Calculated properties

[PBEsol] MgAgP (P4/nmm): G_Hill = 36.45 GPa, aggregate Young's modulus Y (VRH) = 96.12 GPa, elastic stiffness coefficient c11 = 139.6 GPa, elastic stiffness coefficient c12 = 45.16 GPa, elastic stiffness coefficient c13 = 71.94 GPa, elastic stiffness coefficient c33 = 142.6 GPa
[SevenNet-0 (machine-learned potential)] Ge2Ni2Sc (I4/mmm): elastic stiffness coefficient c44 = 24.08 GPa, polycrystalline Poisson's ratio ν (Hill average) = 0.419, longitudinal wave speed cL in a polycrystal = 4.826 km s⁻¹, aggregate shear-wave velocity VS = 1.802 km s⁻¹, Debye temperature from elastic constants = 246.3 K
[PBEsol+D3(BJ)] Al2S4Sr (I422), -1.6% biaxial strain in the (110) plane: E_strained − E_unstrained = 4.032 meV per atom, average in-plane stress (σxx + σyy)/2 (tensile > 0) = -1.902 GPa
[LDA] BaCu2O3 (Cmmm): min. optical phonon freq. at Γ (imag. as negative) = 107.3 1/cm
[PBEsol] AsGa7Sb6 (R3m): bulk modulus B = 54 GPa
[HSE06] CNb2Zr (Cmmm): computed band gap Eg = 0.00 eV
[LDA] ordered Ba0.5Sr0.5HfO3 (Imm2): volume per atom = 13.5 Å3/atom
[HSE06] AgCrNi2 (P4/mmm), at 5 GPa: min. optical phonon freq. at Γ (imag. as negative) = 105.6 1/cm